Calculated properties

r2SCAN on HSE06 geometries run on β-silicon nitride [P63/m], V_N–Hf_Si, charge -2, spin 1/2, on the N site with 3 Si at a mean 1.74 Å, about Cs symmetry, nucleus: N with 3 Si at 1.71 to 1.82 Å, 3.84 Å from the atom with the most spin, mean of 2 alike finished: e²Qq/h (¹⁴N) = -2.27 MHz, ∫(ρ↑ − ρ↓) dV over the atom's Voronoi cell = 0.025 electrons
r2SCAN on HSE06 geometries run on gallium nitride (GaN), V_N–Mn_Ga, charge -1, spin 2, about C1 symmetry, nucleus: N with 4 Ga at 1.92 to 1.96 Å, 3.64 Å from the atom with the most spin (remark: may be spin-contaminated) finished: e²Qq/h (¹⁴N) = -0.20 MHz, ∫(ρ↑ − ρ↓) dV over the atom's Voronoi cell = -0.021 electrons
r2SCAN on HSE06 geometries run on aluminum nitride (AlN), Zr_Al–Be_Al, charge +1, spin 1/2, about C1 symmetry, nucleus: N with 3 Al at 1.88 to 1.89 Å, with the most spin finished: e²Qq/h (¹⁴N) = 5.41 MHz, ∫(ρ↑ − ρ↓) dV over the atom's Voronoi cell = 0.732 electrons
r2SCAN on HSE06 geometries run on BN [F-43m], Be on B's site next to Mg on B's site, charge -1, spin 1/2, about Cs symmetry, nucleus: N with 4 B at 1.54 to 1.57 Å, 2.31 Å from the atom with the most spin, mean of 2 alike finished: e²Qq/h (¹⁴N) = 0.38 MHz, ∫(ρ↑ − ρ↓) dV over the atom's Voronoi cell = 0.057 electrons